We ran r²SCAN+rVV10 on a surface Al atom (bonded to 4 O, and to Cl of the adsorbate; 1.0 Å below the adsorbate-free surface's top heavy atom) beside intact adsorbed BCl3 on bare a-Al₂O₃ surface (adsorbed at an areal density of 0.90/nm²) (remark: one small patch, and a learned potential made the glass; at best metastable, as a reacted form is lower; a bond of the surface opens) and found that its smallest bond length d(Al–O) is 1.77 Å, its longest Al-O bond distance is 1.91 Å and its distance from surface Al to the bonded Cl atom of the adsorbate is 2.40 Å.